Computed values

Within LDA, ZrVTe4 (P-3m1) ((1,1) superlattice) is found to have a calculated Eg of 0.00 eV.
Within PBEsol, Os4Al (I4/m) is found to have a DOS within ~0.4 eV of EF of 0.940 states/eV per atom.
Within PBEsol, Ti2Si (P4/nmm) is found to have a DOS within ~0.4 eV of EF of 0.871 states/eV per atom, a GH of 48.72 GPa, a Hill Young's modulus EH of 131.0 GPa, an elastic stiffness c11 of 159.5 GPa, an elastic stiffness c12 of 142.0 GPa and an elastic stiffness c13 of 90.77 GPa.
Hf2Sc2IrNi2Zn (R-3m) ((2,2) superlattice) was studied in r²SCAN, where its V/N equals 16.7 A^3/atom.
Zn2CrWN4 (P3m1) ((2,2) superlattice) was studied in HSE06, where its calculated Eg equals 0.00 eV.
Within r²SCAN, Rb2Sn2AsBi (P3m1) is found to have an optical transition energy (median) of 2.775 eV.
ZrSeS (P2/m) was studied in vdW-DF3-opt1, where its V/N equals 23.5 A^3/atom.
Within PET-OMat-S (machine-learned potential), RhCo4 (C2/m) is found to have a V/N of 11.7 A^3/atom.